Relaxed structures from a DFT study of the reaction SiH2Cl2(g) + NH2* → NH(SiH2Cl)* + HCl(g) (exchange with a surface group; the molecule's Si atom gives one of its own H atoms to the leaving group, and takes the surface's) at a surface Al atom on otherwise H-covered AlN(0001); H on three top atoms in four, a neighbouring Al bears H

They can include metastable forms, forms that only their symmetry keeps from distorting, and reference structures, such as a clean host or a free molecule. Many lattices were held, and may come from another functional. Learned potentials proposed many of the starting structures, and made any amorphous part.

A slab (48 Al, 3 B, 1 Cl, 9 F, 20 H, 49 N and 1 Si atoms), relaxed in r2SCAN+rVV10 with the first 45 atoms held:
131
Lattice="10.7519 0 0 -5.3759 9.3114 0 0 0 27.5" pbc="T T F"
F 3.006 1.156 6
F 8.248 2.026 6
F -0.502 3.026 6
F -2.37 4.259 6
F 2.872 5.129 6
F 4.874 6.13 6
F 3.006 7.363 6
F -2.504 8.233 6
F -0.502 9.234 6
B 3.584 0 6.457
B -1.792 3.104 6.457
B 3.584 6.208 6.457
H 8.96 0 6.987
H 0.896 1.552 6.987
H 6.272 1.552 6.987
H 3.584 3.104 6.987
H 0.896 4.656 6.987
H 6.272 4.656 6.987
H -1.792 6.208 6.987
H -4.48 7.76 6.987
H 0.896 7.76 6.987
N 3.584 0 7.997
N 8.96 0 7.997
N 0.896 1.552 7.997
N 6.272 1.552 7.997
N -1.792 3.104 7.997
N 3.584 3.104 7.997
N 0.896 4.656 7.997
N 6.272 4.656 7.997
N -1.792 6.208 7.997
N 3.584 6.208 7.997
N -4.48 7.76 7.997
N 0.896 7.76 7.997
Al 1.792 0 8.585
Al 7.168 0 8.585
Al -0.896 1.552 8.585
Al 4.48 1.552 8.585
Al 1.792 3.104 8.585
Al 7.168 3.104 8.585
Al -0.896 4.656 8.585
Al 4.48 4.656 8.585
Al -3.584 6.208 8.585
Al 1.792 6.208 8.585
Al -0.896 7.76 8.585
Al 4.48 7.76 8.585
N 1.788 -0.001 10.475
N 7.169 -0.001 10.459
N -0.894 1.547 10.473
N 4.481 1.558 10.478
N 1.795 3.105 10.461
N 7.162 3.105 10.475
N -0.892 4.66 10.473
N 4.483 4.65 10.469
N 1.787 6.208 10.466
N 7.166 6.208 10.459
N -0.892 7.757 10.474
N 4.483 7.765 10.464
Al 3.584 0 11.087
Al 6.274 1.549 11.087
Al 0.897 1.555 11.086
Al -1.792 3.104 11.084
Al 3.585 3.111 11.097
Al 0.9 4.66 11.091
Al 6.267 4.658 11.093
Al -1.794 6.209 11.084
Al 3.585 6.21 11.082
Al 0.901 7.755 11.091
Al 6.265 7.758 11.092
Al 3.586 9.305 11.092
N 3.586 0.001 13.005
N 6.274 1.547 12.961
N 0.899 1.56 12.959
N -1.792 3.103 12.994
N 3.584 3.113 12.98
N 0.904 4.658 12.964
N 6.267 4.663 12.967
N -1.797 6.21 12.955
N 3.585 6.21 12.965
N 0.905 7.757 12.962
N 6.263 7.755 12.964
N 3.585 9.302 12.965
Al 9.867 1.522 13.564
Al 4.498 1.576 13.563
Al 1.785 3.11 13.605
Al 7.14 3.107 13.564
Al -0.879 4.683 13.562
Al 4.481 4.675 13.601
Al -3.586 6.213 13.607
Al 1.8 6.209 13.609
Al -0.874 7.73 13.566
Al 4.476 7.753 13.619
Al -3.62 9.308 13.564
Al 1.798 9.305 13.607
N -0.896 4.669 15.448
N 1.776 0.007 15.452
N -0.884 1.545 15.454
N 4.484 1.564 15.481
N 1.798 3.107 15.478
N 7.16 3.097 15.456
N 4.485 4.654 15.485
N -3.582 6.21 15.461
N 1.788 6.207 15.47
N -0.892 7.749 15.459
N 4.48 7.755 15.489
N 1.793 9.31 15.46
Al -1.786 3.104 15.719
Al -1.802 9.301 15.711
Al 3.577 3.123 16.014
Al 6.288 4.672 16.134
Al 3.579 6.211 16.127
Al 0.911 7.763 16.139
Al 6.305 1.527 16.162
Al 0.897 1.56 16.16
Al 0.896 4.667 16.159
Al -1.813 6.206 16.161
Al 6.269 7.745 16.167
Al 3.576 9.301 16.16
H 8.938 0.086 17.74
H 0.908 1.535 17.74
H 6.279 1.551 17.742
H 0.792 4.58 17.738
H 6.287 4.626 17.716
H -1.774 6.191 17.741
H -4.377 7.792 17.745
H 0.892 7.762 17.731
N 3.425 6.11 17.951
H 2.6 6.647 18.232
Cl 3.616 2.964 18.306
Si 3.795 5.025 19.158
H 5.167 4.923 19.668
H 2.778 4.948 20.223
